Simulation summary

* Hf(HI)(NH)(ads) on HfN(100) with Hf/N termination: RPBE//rev-vdW-DF2 (remark: the same calculation in rev-vdW-DF2 missed its lab check; the program warned about an electronic state; some starts fell apart, so it may be short-lived) formation energy relative to Hf(s), HI(g), NH$_3$(g) and H$_2$(g) -0.16 eV
* adsorbed CCHC(C)O on Ru(10$\bar{1}$5): RPBE//rev-vdW-DF2 (remark: the same calculation in rev-vdW-DF2 missed its lab check) formation energy relative to CH$_4$(g), H$_2$O(g) and H$_2$(g) 5.57 eV
* Co(cyclo[C(CHCH3)CHCHCHCH])(EtCp) adsorbed on Al/Co-terminated CoAl(110): optB88-vdW//rev-vdW-DF2 (remark: the same calculation in rev-vdW-DF2 missed its lab check) formation energy referenced to solid Co and gas-phase CH$_4$ and H$_2$ 13.03 eV
* cyclo[CCCHCHCCHCHCH]* on Rh(111): optB88-vdW//rev-vdW-DF2 (remark: the same calculation in rev-vdW-DF2 missed its lab check) formation energy (reference species: CH$_4$(g), H$_2$(g)) 8.19 eV
* adsorbed CHCHC on Al-terminated Al$_3$Ti(110): RPBE//rev-vdW-DF2 (remark: the same calculation in rev-vdW-DF2 missed its lab check) formation energy (reference species: CH$_4$(g), H$_2$(g)) 4.69 eV
* cyclo[C(CH$_2$CH$_3$)(O)CHCHCHCHCH]* on Mo(321): rev-vdW-DF2 (remark: this method missed its lab check) formation energy relative to CH$_4$(g), H$_2$O(g) and H$_2$(g) 4.59 eV
* N occupying the oxygen site in amorphous 1:4:1 In-Ga-Zn oxide, in place of an O atom that had three Ga neighbors at 1.83, 1.87 and 1.97 Å, Fermi level at the bottom of the conduction band, with 1/2 N$_2$ and 1/2 O$_2$ as references: HSE06 (remark: a learned potential made the glass; not checked against measurements, and a related check on crystals missed; one site in one model) ΔE$_f$ (charge +1) 6.17 eV, ΔE$_f$ (charge -1) 3.54 eV
* O-vacancy defect near the interface of an amorphous Al$_2$O$_3$ film on amorphous InGaZnO$_4$, distance to interface 1 = 1.2 Å, in a-Al$_2$O$_3$, neighbors 2 × Al, 1 × Ga, E$_F$ − E$_{VBM}$(a-InGaZnO$_4$) = 0, μ from the O$_2$ molecule: HSE06 (remark: one site in one model; includes a wider rearrangement of the stack; not converged with the cell's size; a lower structure may be missing; not checked against measurements) ΔE$_f$, charge state +2 -1.71 eV